r2SCAN meta-GGA run on Ti2MnS4 in C2/m, under 2 GPa finished: total magnetic moment per atom = 0.47 μB per atom
DFT (PBEsol) run on cubic VBaO3 (remark: doubtful) finished: total magnetic moment per atom = 0.06 μB per atom
DFT (PBEsol) run on ReOsO6, atomically thin sheet, in-plane ε_xx = ε_yy = +3.2% finished: total magnetic moment per atom = 0.13 μB per atom
LAK run on VCsAs2O7 in C2 finished: total magnetic moment per atom = 0.18 μB per atom
MGGAC run on NbMoRuCo3 in R3m finished: total magnetic moment per atom = 0.98 μB per atom
PBEsol+SOC run on IrRb4O4 in C2/m finished: total magnetic moment per atom = 0.29 μB per atom
PBEsol+SOC run on USn in P4/mmm finished: total magnetic moment per atom = 0.91 μB per atom
r2SCAN meta-GGA run on AlCuRu in Imma finished: total magnetic moment per atom = 0.31 μB per atom
HISS run on In4Pt4Co4Zr3Hf in P-43m, ↑↑↓↓ spin order finished: total magnetic moment per atom = 0.00 μB per atom
GAM run on Al10Ni2NbTaTi2 in I4/mmm finished: total magnetic moment per atom = 0.14 μB per atom
BEEF-vdW run on Fe2RuCr in P4/mmm, +2.4% axial strain in the [110] direction (remark: doubtful) finished: total magnetic moment per atom = 0.65 μB per atom
MVS run on AgFeSnSe4 in Imma finished: total magnetic moment per atom = 0.45 μB per atom
HSE06 hybrid DFT run on RuScBa2O6 in Fm-3m (remark: not the ground state) finished: total magnetic moment per atom = 0.30 μB per atom
MS-PBEl run on chi-Co3W, (0001) in-plane biaxial strain of +2.4% finished: total magnetic moment per atom = 0.27 μB per atom
rVV10 run on Nb3TiS4Se4 in P3m1, under 3 GPa finished: total magnetic moment per atom = 0.08 μB per atom
optB86b-vdW run on GaAlNp in P6/mmm finished: total magnetic moment per atom = 1.13 μB per atom
r2SCAN meta-GGA run on SnTi3 in Pm-3m, using the Sc3Sn cell parameters finished: total magnetic moment per atom = 1.26 μB per atom
r2SCAN meta-GGA run on gadolinium dicarbide in C2/c finished: total magnetic moment per atom = 2.33 μB per atom
HSE06 hybrid DFT run on Mg2GdAg in I4/mmm finished: total magnetic moment per atom = 0.00 μB per atom
r2SCAN meta-GGA run on Mn4SnSe2Te3 in I-4m2 finished: total magnetic moment per atom = 2.00 μB per atom
r2SCAN meta-GGA run on iron indium sulfide in I-4, (110) in-plane biaxial strain of -0.5% finished: total magnetic moment per atom = 0.57 μB per atom
PBE+U run on LiPd2VO4 in P4/nmm finished: total magnetic moment per atom = 0.25 μB per atom
rev-vdW-DF2 run on Pt2Zr2MoWS12 in C2 finished: total magnetic moment per atom = 0.09 μB per atom
HSE06 hybrid DFT run on trimanganese silicide in Pm-3n finished: total magnetic moment per atom = 3.00 μB per atom